First-principles data

W2MoVTe8 (P3m1), +0.75% biaxial strain in the (0001) plane
functional: hybrid DFT (HSE06)
maximum atom-resolved spin moment: 1.452 μ_B

Mn2HfTeO8 (Cmmm, no. 65), ferromagnetic
functional: DFT (PBEsol)
magnetic moment: 0.50 Bohr magnetons per atom

CsAcS2 (P63/mmc)
functional: DFT (PBEsol)
volume per atom: 33.7 Å³/atom

C4H10 (P2_1/c, no. 14), (001) in-plane biaxial strain of -3.6%, no out-of-plane cell relaxation
functional: SCC-DFTB+LJ (tight binding)
electron effective mass m*: 1.11 m_0

KBaAs (P-62m, no. 189)
functional: DFT (PBEsol)
directionally averaged hole effective mass (harmonic mean): 0.233 m_0
modulus of rigidity (Hill average): 14.29 GPa
VRH Young's modulus: 36.49 GPa
c11: 44.53 GPa
c12: 20.89 GPa

SrHOCl (P6_3mc, no. 186), (11-20) in-plane biaxial strain of +2.25%, no out-of-plane cell relaxation
functional: sX-LDA
calculated smallest valence-to-conduction band gap at the same k-point: 5.803 eV

Re5Fe (Cmmm, no. 65), same cell size and shape as Mn5Fe
functional: PBEsol+DMFT
largest instantaneous d-shell magnetic moment: 1.812 μ_B
effective mass enhancement: 1.218

SnGeO3 (P2_1/c, no. 14)
functional: r2SCAN+rVV10
heat of formation: -1.64 eV per atom

Ba6NiAu (P-31c)
functional: PET-OMAD-S (machine-learned potential)
volume per atom: 46.8 Å³/atom

In2Ga3Al3As8 (P3m1, no. 156), -0.8% isotropic strain within the (10-10) plane
functional: hybrid DFT (HSE06)
calculated band-gap energy: 1.18 eV

In4B2N5As (P3m1, no. 156)
functional: rev-vdW-DF2
volume per atom: 13.9 Å³/atom

MnPb4 (Fmmm, no. 69)
functional: WC
remark: not the ground state; doubtful: it includes the strain energy of another functional's geometry
heat of formation: 0.33 eV per atom